Simulation summary

Q: What does binary-encounter-Bethe (BEB) theory on Hartree-Fock orbitals with an ωB97M-V threshold give for gaseous WF(NH2) (name: amidofluorotungsten) (remark: not checked against measurements; Hartree-Fock's electronic state may differ from DFT's; a ground state's spin is unsure)?
A: The maximum total electron-impact ionization cross section is 8.37 Å² and the electron energy at the peak of the ionisation cross section is 78 eV.

Q: What does GGA-PBEsol give for NiBi₃ in Pnma, no. 62 (r2SCAN-relaxed structure, b < a < c) (remark: without dispersion, so weakly bound layers or chains may lie too far apart)?
A: The a-axis ρ₀λ figure of merit in the constant-mean-free-path approximation is 36.8 ×10⁻¹⁶ Ω m², the resistivity–mean free path product for transport along b, constant-λ approximation is 13.3 ×10⁻¹⁶ Ω m², the ρ₀λ product along c (constant mean free path approximation) is 32.0 ×10⁻¹⁶ Ω m² and the ρλ product (constant mean free path, from the direction-averaged conductivity) is 22.4 ×10⁻¹⁶ Ω m².

Task: estimate the optB88-vdW//rev-vdW-DF2 result for dissociation of adsorbed MoO₂(acac) into adsorbed MoO₂ and adsorbed acetylacetonate on the (321) surface of Mo (acac: acetylacetonate) (remark: the same calculation in rev-vdW-DF2 missed its lab check; a lower path, on which other bonds change too, may exist; a much lower path may exist).
Answer: ETS − EIS, with the adsorbed reactant as initial state 1.53 eV

Task: estimate the ωB97M-V//r²SCAN+rVV10 result for an inhibitor layer of (dimethylamino)trimethylsilane (bound by SiMe3(NMe2) → SiC4H12N* + CH3*) on pristine amorphous Al₂O₃ (surface cell area 1.11 nm²) (remark: r2SCAN+rVV10 missed its lab check on layers' densities and losses; one more molecule would fit; one patch of a glass that a learned potential made).
Answer: maximum coverage before sites run out or added molecules gain over 0.9 eV less than the first 0.9 molecules per nm²

Q: What does transition-state theory on r²SCAN-D4//PBE0-D3(BJ) with Lindemann falloff give for the gas-phase reaction SiF3N(CH3)2 → CH3NCH2 + SiHF3 (remark: the same calculation in ωB97M-V missed its lab check on main-group rates)?
A: The log10 of the rate constant in s⁻¹ at 300 °C in 100 Pa of N₂ is -15.4.

Task: estimate the HSE result for model 2 of the a-SiO₂/a-InGaZnO₄ interface with a nearby O vacancy and added N (at a depth of 5.7 Å in amorphous SiO₂ from interface 1) (remark: one site in one model; shallow levels aren't counted).
Answer: equilibrium charge state for EF = E_VBM of a-InGaZnO₄ 1 e and most stable charge state when EF lies at the CBM of a-InGaZnO₄ -1 e

Task: estimate the HSE06 ΔSCF on r²SCAN+rVV10 geometries result for a surface O atom (bonded to 2 Si; 1.9 Å below the surface's top heavy atom; one of 4 alike) of (101) face of alpha-cristobalite (SiO₂) bearing 4.9 chlorine atoms per square nanometer (remark: its lab check passed, but had no case like this).
Answer: O 1s BE (vs. E_vac, one-point calibration to experiment) 538.46 eV and XPS chemical shift of O 1s from the substrate component 0.05 eV

Q: What does rev-vdW-DF2//r²SCAN+rVV10 give for the reaction N-H* + RuCp2 → N-Ru(C5H5)* + CpH (RuCp2 = bis(cyclopentadienyl)ruthenium) on beta-Si₃N₄ (0001) with 6.0 OH and 6.0 NH groups per nm² (surface cell area 1.50 nm²) (remark: r2SCAN+rVV10 missed its lab check on barriers; a higher saddle may lie on the way; a lower path may exist; a structure isn't fully relaxed; the slab has a lower form)?
A: The reaction barrier from the adsorbed state is 2.75 eV and the transition-state energy relative to the separated reactants is 2.20 eV.

Q: What does a collision-limit estimate on ωB97M-V//PBE0-D3(BJ) give for the gas-phase reaction LaFCl2 → LaCl2 + F (remark: not checked against measurements)?
A: The maximum possible log10 k∞ at 200 °C, k∞ in s⁻¹ is -57.9, the maximum possible log10 k∞ at 300 °C, k∞ in s⁻¹ is -44.9 and the maximum possible log10 k∞ at 400 °C, k∞ in s⁻¹ is -35.8.

Task: estimate the r²SCAN ΔSCF on r²SCAN+rVV10 geometries result for a Si atom (in SiH; bonded to H, and to 3 Ru of the surface) of the adsorbed product of the step SiH3* → SiH2* + H* (earlier: SiH4 dissociates at its bond to H) on bare Ru(0001) (coverage 0.99 per nm²) (remark: not checked against measurements; the product may have lower forms).
Answer: ΔBE(Si 2p3/2) vs. Si bonded to 4 H in gas-phase SiH₄, after adding the work function Φ of the adsorbate-free surface -3.23 eV, initial-state Si 2p3/2 CLS vs Si bonded to 4 H in SiH₄(g), after adding Φ of the adsorbate-free surface 0.89 eV and screening contribution ΔE_scr to the Si 2p3/2 XPS shift from Si with 4 H nearest neighbours in SiH₄ vapour, after adding the surface's pre-adsorption work function -4.12 eV

Q: What does scalar-relativistic r²SCAN give for an isolated neutral V–Zr atom pair (lowest-energy spin-unrestricted solution found) (remark: spin-contaminated, so the true ground state's may differ)?
A: The net number of unpaired spins at a separation of 1.5 Å is 1, the net number of unpaired spins at a separation of 1.6 Å is 1 and the net number of unpaired spins at a separation of 2 Å is 3.

Task: estimate the HSE result for substitutional SH on the Se site in a freestanding 2H-MoSe₂ monolayer (remark: such sites, shapes and spins missed their lab check).
Answer: net spin polarization N_↑ − N_↓ in the +1 charge state 0.0 Bohr magnetons and net spin polarization N_↑ − N_↓ in the 0 charge state 1 Bohr magnetons